Calculated properties

| Compound | Case | Functional | max. Co-O bond length (adsorbate) [Å] | max. C-O bond length (adsorbate) [Å] |
|---|---|---|---|---|
| Co(acac)2 adsorbed on Co/Si-terminated CoSi2(110) | acac: acetylacetonate | rev-vdW-DF2 | 1.99 | 1.45 |